DFT results

Within RPBE, N at the Σ5 (001) twist GB in fcc Cu (one segregated atom for every 0.64 nm² of boundary) (remark: the same calculation in r2SCAN missed its lab check) is found to have a segregation energy at the most stable site, relative to an interstitial site in bulk Cu (negative = favorable segregation) of -0.47 eV.